Sc8C3Se2 (space group C2/m) by r2SCAN meta-GGA => volume per atom 18.9 Å³/atom
Al3RhSc2YSi2 (space group Amm2, orthorhombic) by r2SCAN meta-GGA => volume per atom 17.7 Å³/atom
Hf2SiP3 (space group P-4m2, tetragonal) by r2SCAN meta-GGA => volume per atom 16.4 Å³/atom
silver indium antimonide (Ag4InSb) (space group F-43m, cubic) by r2SCAN meta-GGA => volume per atom 20.5 Å³/atom
CaAu2Ga2 (space group I4/mmm) by r2SCAN meta-GGA => volume per atom 20.5 Å³/atom
rubidium lutetium copper telluride (RbLuCuTe3) (space group Cmcm, orthorhombic) by r2SCAN+rVV10 => volume per atom 31.5 Å³/atom
Ba2Tb2Cu2Ti2O11 (space group P4/mmm) by r2SCAN meta-GGA => volume per atom 12.4 Å³/atom
tantalum rhenium silicide (TaReSi) (space group Ima2, orthorhombic) by r2SCAN meta-GGA => volume per atom 14.9 Å³/atom
Sr2SiTe2Se2 (space group P2_1/m, monoclinic) by r2SCAN+rVV10 => volume per atom 30.2 Å³/atom
FeSr2As2O6 (space group C2/m, monoclinic) by r2SCAN+U => volume per atom 14.3 Å³/atom
Ag-Au-Ga compound Ag2Au9Ga (space group P4/mmm, tetragonal) by r2SCAN meta-GGA => volume per atom 17.3 Å³/atom
radium protactinium sulfide (RaPa2S5) (space group I4/mcm, tetragonal) by r2SCAN+rVV10 => volume per atom 24.8 Å³/atom